We ran rev-vdW-DF2 with HSE06 band edges on the point defect Cᵢ in monoclinic arsenic(III) selenide (As₂Se₃) [#12] (Δμi = 0 for all elements, relative to the elemental phases) (remark: a lower state may be missing; not checked against measurements) and found that its formation energy (EF = Eg/2) is 3.24 eV and its stable charge state q at midgap EF is -2 e.

When the reaction Mo(NtBu)2(NMe2)2 → Mo(NtBu)2(NMe2)* + NMe2* (Mo(NtBu)2(NMe2)2 = bis(tert-butylimido)bis(dimethylamido)molybdenum) at a full inhibitor layer of aniline (bound by aniline → C6H6N* + ½ H2; 2.0 per nm²), less one molecule per cell, on bare W(110) slab (A = 1.48 nm² per cell) is calculated with r²SCAN+rVV10, the QTAIM charge of the reacting Mo atom at the transition state is 1.90 e and the QTAIM charge of the reacting N atom at the transition state is -1.17 e.

When the reaction O-H* + SiMe3(NEt2) → O-SiMe3* + HNEt2 (SiMe3(NEt2) = (diethylamino)trimethylsilane) on amorphous HfO₂ surface with an OH density of 6.7 nm⁻² (A = 1.19 nm² per cell) is calculated with r²SCAN+rVV10 (remark: this method missed its lab check on barriers; one patch of a glass that a learned potential made; the saddle covers only part of the step), the barrier height measured from the adsorbed state is 0.80 eV and the TS energy relative to separated reactants is -0.31 eV.

We ran r²SCAN ΔSCF on HSE06 geometries on an O atom (bonded to 3 Si at 1.81 to 1.85 Å; 4.5 Å from the defect's centre; 0.5 Å into the amorphous SiO2 from the interface) at an O vacancy (charge +1; spin moment 1 μB; 0.6 Å into the amorphous SiO2 from the interface) in a stack of 4H-SiC(112̄0)/SiO₂ interface structure (remark: atoms' shifts narrowly missed their lab check; one small model of the interface; the mean of any spin-split line) and found that its O 1s core-level shift relative to the same atom in the defect-free structure is 2.16 eV.

When an ordered monolayer of the silanetriol C18H40O3Si (O-H* + R-Si(OH)3 → O-Si(OH)2R* + H2O, R = octadecyl) on β-Si3N4(0001) with 6.0 OH and 6.0 NH per nm² (2 molecules per nm², 1 per cell) is calculated with r²SCAN+rVV10 on rev-vdW-DF2 geometries (remark: not checked against measurements; the silanes aren't cross-linked), the per-molecule reaction energy ΔEr (from the uncoated surface and gaseous reactant, ΔEr < 0 favorable) is -2.08 eV.

We ran r²SCAN on an In atom (neighbours O at 2.13, 2.13, 2.18, 2.20, 2.23 and 2.37 Å; nearest metal Ga at 2.99 Å; 4.37 Å from the defect) at interstitial H (charge 0; as H on metal; nearest metals Zn at 1.7 Å, In at 2.2 Å, Ga at 2.7 Å, Ga at 3.1 Å and Ga at 3.2 Å) in non-crystalline InGaZnO₄ (remark: a learned potential made the glass; the structure isn't a minimum in HSE06; this form is never the stable one in HSE06) and found that its s-like net spin within the atom's PAW radius is -0.001 electrons, its p-orbital spin population in the atom's PAW sphere is -0.001 electrons and its atomic d spin population ρd within the PAW radius is 0.000 electrons.

We ran r²SCAN on vacancy-trapped fluorine in cubic aluminium (Al) [#225] (equilibrium vacancies, 1 bar HF + 1 bar H₂, compound formation excluded) (remark: not checked against measurements) and found that its log₁₀ ceq (dissolved F atoms per host atom, T = 100 °C) is -7.7, its log₁₀ ceq (dissolved F atoms per host atom, T = 400 °C) is -5.8 and its log₁₀ ceq (dissolved F atoms per host atom, T = 800 °C) is -4.8.

We ran transition-state theory on CCSD(T)//PBE0-D3(BJ) on the gas-phase reaction IrCl(PF3)2 + NH3 → Ir(NH2)(PF3)2 + HCl (remark: not checked against measurements; the saddle lies below the separated products; the barrier from the reactants' complex may be much higher) and found that its common logarithm of the pseudo-unimolecular rate constant in s⁻¹ at 200 °C with the co-reactant at 100 Pa is -3.6, its common logarithm of the pseudo-unimolecular rate constant in s⁻¹ at 300 °C with the co-reactant at 100 Pa is -2.5 and its common logarithm of the pseudo-unimolecular rate constant in s⁻¹ at 400 °C with the co-reactant at 100 Pa is -1.7.